{"formula": "monoclinic PdPtNi₃GeSi₃", "sg": "Pm", "xc": "optB88-vdW", "density of states within about 0.4 eV of the Fermi energy [states/eV per atom]": 0.359}